Simulation summary

Within RPBE ΔSCF on r2SCAN+rVV10 geometries, an O atom (bonded to 3 Ta of the surface) of reacted N2O (split into N2 (on Ta) and O (on Ta)) on bare Ta(110) slab (coverage 0.81 per nm²) (remark: not checked against measurements; other products may be lower) is found to have a ΔBE(O 1s) vs. O bonded to N in N2O(g) (adsorbate-free surface work function Φ added) of -6.31 eV.
H interstitial near the Ge(001) interface with Al2O3 (0.2 Å into the Ge from interface 1, the upper (001) face of Ge against Al2O3, bonded to 1 O at charge +1, bonded to 1 Ge at charge -1) was studied in HSE06 hybrid DFT (remark: one site in one model; one charge is only metastable; its depth differs with its charge; this method missed its lab check; includes rebonding), where its mass-weighted distortion ΔQ (+1/-1) equals 12.9 amu^½ Å.
Within HSE06-D3(BJ)//r2SCAN+rVV10, the reaction Al(py)2* + 3 F* → Al vacancy + AlF3(py)2(g) (py = pyridine) at a top Al atom (originally bonded to 5 F) on amorphous AlF3 (1.39 nm² cell) (remark: not checked against measurements; a state may be metastable; one site of one small amorphous model) is found to have a desorption energy (E_des) of the etch product of 4.07 eV.
CF3C(O)CHC(CF)O adsorbed on Al/Cu-terminated η2-CuAl(001) (axes b < c < a) was studied in rev-vdW-DF2, where its shortest O-Al distance (adsorbate O, surface Al) equals 1.76 Å, its shortest C-Al distance (adsorbate C, surface Al) equals 2.10 Å, its intramolecular O–C bond length of the adsorbed species equals 1.32 Å, its max. C-C bond length (adsorbate) equals 1.53 Å and its maximum C–F bond distance in the adsorbate equals 1.41 Å.
The (Ca_Ga–Ga_i) defect complex in gallium nitride (GaN) (charge +2, atom: N with 3 Ga at 1.87 to 1.96 Å and 1 Ca at 2.09 Å, 2.1 Å from the defect) was studied in r2SCAN ΔSCF (remark: such values missed their lab check), where its ΔE_B(N 1s) relative to the perfect crystal equals -0.20 eV, its N 1s initial-state CLS vs. defect-free bulk equals -0.19 eV and its screening contribution to the N 1s binding-energy shift with respect to the pristine crystal equals -0.01 eV.
gaseous ZrCl3(Me-amd) (name: trichloro(N,N'-dimethylacetamidinato)zirconium) was studied in G0W0@ωB97X-D3(BJ)//ωB97X-D3(BJ) (remark: not checked against measurements), where its binding energy of occupied level 7, counted from the highest, with levels of like energy grouped equals 12.3 eV, its binding energy of occupied level 8, counted from the highest, with levels of like energy grouped equals 12.7 eV, its binding energy of occupied level 9, counted from the highest, with levels of like energy grouped equals 12.7 eV, its binding energy of occupied level 10, counted from the highest, with levels of like energy grouped equals 12.9 eV, its binding energy of occupied level 11, counted from the highest, with levels of like energy grouped equals 14.4 eV and its binding energy of occupied level 12, counted from the highest, with levels of like energy grouped equals 14.8 eV.
A surface F atom (bonded to 2 Al; 0.5 Å below the adsorbate-free surface's top heavy atom) beside reacted CF2 (split into C (on Al and N) and 2 × F (on Al)) on AlN(0001) with 75% F coverage relative to the top-layer Al sites (coverage 1.00 per nm²) was studied in r2SCAN on r2SCAN+rVV10 geometries (remark: the slab has an unscreened polarization field; other products may be lower), where its ground-state QTAIM charge of F equals -0.89 e and its final-state partial charge on F from Bader analysis, including the charge of the core hole equals -0.07 e.
Within HSE06 hybrid DFT, Ga vacancy near the pseudomorphic Al0.5Ga0.5N/GaN(0001) interface (3.5 Å into the Al0.5Ga0.5N from interface 2, the N face, (000-1), of GaN against Al0.5Ga0.5N, at a site bonded to 4 N) (remark: one site in one model; shallow levels aren't counted; the defect moves or rebonds away from this site) is found to have a most stable defect charge state with the Fermi energy at the valence-band maximum of GaN of 3 e and a stable charge state at the CBM of GaN of -3 e.
Within HSE06 on r2SCAN geometries, an O atom (bonded to 2 In and 1 Ga; 3.18 Å from the defect) at interstitial H (charge +1; as a hydroxyl; nearest metals In at 2.4 Å, In at 2.6 Å, Ga at 2.8 Å, In at 2.8 Å and In at 3.0 Å) in amorphous In-Ga mixed oxide with a molar In-to-Ga ratio of 3:1 (remark: such values missed their lab check; a learned potential made the glass; includes a lasting rearrangement of the glass) is found to have a ¹⁷O quadrupolar coupling constant C_Q of 4.36 MHz.
the gas-phase dissociative ionization e⁻ + YCl3(py) → YCl3⁺ + pyridine + 2 e⁻ (py: pyridine) was studied in PBE0-D3(BJ)//ωB97X-D3(BJ) (remark: not checked against measurements), where its reaction threshold energy from thermochemistry at 0 K equals 12.02 eV.
An O atom (neighbours Ga at 1.83 Å (which has 3 O), Ga at 1.84 Å (4 O), Zn at 2.05 Å (4 O); 2.84 Å from the defect) at interstitial H (charge -1; as H on metal; nearest metals Ga at 1.6 Å, Zn at 2.1 Å, Zn at 2.8 Å, Ga at 2.9 Å and Zn at 3.5 Å) in amorphous Ga-Zn oxide (Ga:Zn = 2:1) was studied in r2SCAN meta-GGA (remark: not checked against measurements; a learned potential made the glass; usually not the lowest form at this charge; includes a lasting rearrangement of the glass; without the cell's charged background, about 0.2 eV higher per unit of positive charge; with the core hole its sign may differ), where its O 1s binding energy shift in the initial-state approximation, relative to the O mean in the pristine film equals -0.34 eV and its initial-state ΔBE(O 1s) vs. the same atom without the defect equals -0.44 eV.
Within LAK on r2SCAN geometries, an In atom (with a share of the trapped electrons; neighbours O at 2.21, 2.22, 2.23, 2.27 and 2.46 Å; nearest metal Ga at 3.02 Å; 5.73 Å from the defect) at an O vacancy holding one H (charge -1; as H on metal; the missing O was bonded to 2 In and 2 Zn; nearest metals Zn at 1.8 Å, Zn at 1.9 Å, In at 2.4 Å, In at 3.1 Å and Zn at 3.5 Å) in amorphous In-Ga-Zn oxide (In:Ga:Zn = 2:1:3) (remark: such values missed their lab check, which had only other elements; a learned potential made the glass; the structure isn't a minimum in HSE06; it may ionize in a larger cell; metals trap two of the electrons, and in HSE06 such forms are almost never as stable as charge +1) is found to have a ¹¹⁵In quadrupolar coupling constant C_Q of 165 MHz and an EFG asymmetry parameter η of 0.17.
Within ωB97M-V//ωB97X-D3(BJ), the gas-phase protolysis MoHCp(CO)3 + HCl → MoHCl(CO)3 + CpH is found to have a κ_Eck at 100 °C for the highest-lying TS of 1, a κ_Eck at 200 °C for the highest-lying TS of 1, a κ_Eck at 300 °C for the highest-lying TS of 1 and a κ_Eck at 400 °C for the highest-lying TS of 1.
The (Ge_Al–La_Al) defect complex in sapphire (alumina) (charge 0, spin 1/2, about C1 symmetry, nucleus: O with 3 Al at 1.84 to 1.96 Å and 1 Ge at 1.94 Å, 1.94 Å from the atom with the most spin) was studied in PBEsol on HSE06 geometries (remark: this charge is never the stable one), where its Fermi contact hyperfine coupling a_iso of ¹⁷O equals -127 MHz, its ¹⁷O dipolar hyperfine coupling T (A∥ = a_iso + 2T) equals -21.8 MHz, its C_Q(¹⁷O) equals 2.34 MHz and its atomic spin population (Voronoi partitioning) equals 0.135 electrons.
Within optB88-vdW//rev-vdW-DF2, SiH2I2 on Si-terminated Mo3Si(110) with 3.7 preadsorbed N(CH3)2 per nm² (1.35 nm² cell) (remark: the same calculation in rev-vdW-DF2 missed its lab check on clean surfaces; the layer rearranges into a higher form than its reference, and a lower one may exist; the search may have missed a lower arrangement of the layer) is found to have an adsorption energy ΔE_ads (exothermic negative) of -1.28 eV.
Within rev-vdW-DF2, the band of the Si-N stretch of NH2 bonded to Si (3 modes per cell) at the reacting site before the step N-H* + SiPh(OMe)3 → N-SiPh(OMe)2* + MeOH on β-Si3N4(0001) surface terminated with 6.0 NH2 and 6.0 NH per nm² (1.5 nm² cell) (remark: such values missed their lab check in r2SCAN+rVV10) is found to have an intensity-weighted ⟨ν̃_harm⟩ of 810 1/cm.
thermal ALD of Pt on Pt(111) from Pt(CH3)2(cod), then NH3, then H2 (doses: 10 Pa for 2 s then 100 Pa for 10 s then 100 Pa for 10 s, with 5 s purges, cod: 1,5-cyclooctadiene) was studied in a mean-field microkinetic model on rev-vdW-DF2 (worse than guessing on published processes) (remark: this model missed its lab check; the precursor already loosens a ligand as it lands; the model has no sink for the precursor's carbon, so any that stays limits growth; self-limited growth, with solid C favoured), where its net Pt GPC at 300 °C equals 0.35 atoms/nm².
near-interface trivalent germanium (two Ge back bonds, one O back bond), GeO2 on Ge(001) (0.9 Å into the Ge from interface 1, total charge 0, reaction: among the atoms of Ge-Cl + H2O, a step that breaks Ge-Cl and O-H and forms Ge-O, Ge-Cl, Ge-O and O-H) was studied in HSE06 hybrid DFT (remark: one path at one site in one model; may include a change elsewhere in the stack; not checked against measurements), where its total-energy change from initial to final state equals -0.11 eV.
The band of the symmetric C-H stretch of CH3 bonded to C (2 modes per cell) at the reacting site before the step ZnEt* → Zn* + Et* (earlier: ZnEt2 dissociates at its bond to Et) on bare Ru(0001) (1.0 nm² cell) was studied in r2SCAN+rVV10 (remark: such values missed their lab check in r2SCAN+rVV10), where its minimum harmonic wavenumber among the band's modes equals 2981 1/cm and its maximum harmonic wavenumber among the band's modes equals 2992 1/cm.
Within optB86b-vdW on r2SCAN geometries, dissolved Ti in hexagonal palladium silicide (Pd2Si) [P-62m] (rich limits set by the pure elements or spontaneous vacancies, ignoring other compounds) (remark: the same calculation in r2SCAN missed its lab check) is found to have an equilibrium activation energy Q for diffusion via Pd vacancies in the Pd-rich limit, measured from its lowest-energy site of 4.62 eV and an equilibrium activation energy for diffusion by the Pd vacancy mechanism, relative to its most stable site (Si-rich limit) of 1.99 eV.
One impact of a neutral 50 eV Ar atom on single-silanol α-cristobalite SiO2(101) (4.9 nm⁻²) dosed with 2.5 nm⁻² HF (incident along the normal, aimed at a point 0.1 Å from the highest Si atom, on a line that passes 0.65 Å from F 0.4 Å above the top and 0.10 Å from Si 1.1 Å below the top, slab at 0 K) was studied in r2SCAN molecular dynamics (remark: one trajectory, not a mean), where its max. Ar depth relative to the highest host atom (positive below, negative above) equals 0.12 Å, its nearest approach of the impinging particle to any fluorine atom equals 1.42 Å, its nearest approach of the impinging particle to any hydrogen atom equals 2.24 Å, its nearest approach of the impinging particle to any oxygen atom equals 1.78 Å and its nearest approach of the impinging particle to any silicon atom equals 1.84 Å.
near-interfacial nitrogen vacancy in the Al2O3/Al0.25Ga0.75N(0001) system (6.1 Å into the Al0.25Ga0.75N from interface 2, the N face, (000-1), of Al0.25Ga0.75N against Al2O3, at a site bonded to 4 Ga) was studied in HISS (remark: one site in one model; not converged with the cell's size; the same calculation in HSE06 missed its lab check), where its disproportionation energy U_eff for 2 D^q → D^(q+1) + D^(q−1), q = +2 equals 0.01 eV.
HCOOH adsorbed on the Mo(110) surface precovered with 2.9 × 10^14 (CH3)3CN/cm² (1.75 nm² cell) was studied in r2SCAN+rVV10//rev-vdW-DF2 (remark: the same calculation in rev-vdW-DF2 missed its lab check on clean surfaces; the clean surface's cell may differ in width), where its adsorption energy difference from the bare surface (positive if weaker) equals 0.38 eV.
Within r2SCAN ΔSCF on r2SCAN+rVV10 geometries, a Si atom (bonded to 3 H and N, and to 2 Ni of the surface) of intact adsorbed SiH3(NEt2) on clean (010)-oriented NiSi surface (Pnma convention, b shorter than a and c) (coverage 0.89 per nm²) (remark: not checked against measurements; the thin slab distorts; the surface is metastable, as it has a lower form) is found to have a core-level Si 2p3/2 binding-energy shift (relative to Si bonded to 3 H and N in gaseous SiH3(NEt2), after adding the adsorbate-free surface's work function) of -0.81 eV, an initial-state part of the Si 2p3/2 shift (relative to Si bonded to 3 H and N in gaseous SiH3(NEt2), after adding the adsorbate-free surface's work function) of 2.20 eV and a final-state (screening) part of the Si 2p3/2 shift (relative to Si bonded to 3 H and N in gaseous SiH3(NEt2), after adding the adsorbate-free surface's work function) of -3.01 eV.
Within PBEsol with a finer k-mesh on r2SCAN+rVV10 geometries, monoclinic P21/c ZrO2 (001) sandwiched between Ta-terminated TaN(111) electrodes under short-circuit conditions (8 cation planes thick, clamped to the polar phase's lattice, twofold axis a along the polar phase's long axis, rock-salt TaN strained to fit the film, abrupt single-domain model) (remark: not checked against measurements; an electrode reconstructed in the reference capacitor) is found to have an energy relative to the same capacitor with the film in the polar phase of -35 meV per formula unit.
The (Al_Zr–Ta_Zr) defect complex in m-zirconia (charge +1, spin 1/2, about C1 symmetry, nucleus: O with 3 Zr at 2.04 to 2.18 Å, 2.98 Å from the atom with the most spin) was studied in HSE06 hybrid DFT (remark: a lower, rearranged state exists), where its Fermi contact hyperfine coupling a_iso of ¹⁷O equals -2.97 MHz, its ¹⁷O dipolar hyperfine coupling T (A∥ = a_iso + 2T) equals -3.37 MHz, its C_Q(¹⁷O) equals -0.91 MHz, its EFG asymmetry parameter η equals 0.53, its atomic spin population (Voronoi partitioning) equals 0.018 electrons and its s-orbital spin population in the atom's PAW sphere equals 0.001 electrons.
Within HSE06-D3(BJ)//r2SCAN+rVV10, the reaction O-H* + Ti(C5Me5)(OMe)3 → O-Ti(C5Me5)(OMe)2* + MeOH (first ligand exchange) on hydroxylated anatase-phase TiO2 (001), terminal OH site density 4.7 per nm² (1.28 nm² cell) (remark: not checked against measurements) is found to have a binding energy before reaction (negative if bound) of -1.54 eV, an overall reaction energy, from separated reactants to separated products of -0.71 eV, an energy of the separated products relative to the separated reactants, at the best site found of -1.20 eV, a ΔE_rxn from the separated reactants to the adsorbed products, prior to desorption of -1.15 eV and an energy required to desorb the gaseous product of 0.44 eV.
a 4-atom tin cluster supported on monolayer SnS2 in the 1T phase (lowest heaped or upright form) was studied in r2SCAN+rVV10, where its shortest intracluster Sn–Sn distance equals 2.91 Å, its minimum distance to surface S atoms equals 2.71 Å, its sum of the Bader charges of the cluster atoms equals 1.80 e, its net spin magnetization of the cluster by Hirshfeld partitioning equals 0.0 μ_B and its adhesion energy from a single-point free-cluster reference at the supported geometry (positive if bound) equals 2.52 eV.
Within TASK, O interstitial near the Si(001) interface with Si2N2O (4.4 Å into the amorphous Si2N2O from interface 1, bonded to 2 Si at charge 0, bonded to 3 Si at charge -2) (remark: one site in one model; one charge is only metastable; not converged with the cell's size; the same calculation in HSE06 missed its lab check) is found to have an E_t − E_v (-1/-2), Si of -0.03 eV.
Within r2SCAN meta-GGA, antipolar orthorhombic (Pbca) HfO2 with Y on 3.12% of the cation sites and P on 3.12% of the cation sites (stress-free, one quasi-random Hf30YPO64 cell) (remark: not checked against measurements) is found to have a theoretical energy gap (counting any defect levels) of 4.57 eV.
Within rev-vdW-DF2, the O adatom on the ferromagnetic Co(0001) surface (the most weakly bound atom of an adsorbed layer of 4.2 O atoms/nm² (2 per cell), with the others left on the surface, most stable site) is found to have a Δr_max of the host atoms (due to all O in the cell) of 0.06 Å and a host deformation energy E_def (per cell, all O atoms combined) of 0.12 eV.
An O atom (neighbours Zn at 1.99 Å (which has 4 O), In at 2.10 Å (6 O), In at 2.11 Å (6 O), In at 2.21 Å (4 O); 2.76 Å from the defect) at an O vacancy holding one H (charge -1; as H on metal; the missing O was bonded to 4 In; nearest metals In at 2.0 Å, In at 2.0 Å, In at 2.5 Å, In at 2.5 Å and Zn at 3.4 Å) in amorphous multicomponent oxide with In, Ga and Zn cations in a mole ratio of 10:1:1 was studied in r2SCAN meta-GGA (remark: such values missed their lab check; a learned potential made the glass; it may ionize in a larger cell; metals trap two of the electrons, and in HSE06 such forms are almost never as stable as charge +1), where its ¹⁷O quadrupolar coupling constant C_Q equals 1.67 MHz and its EFG asymmetry parameter η equals 0.36.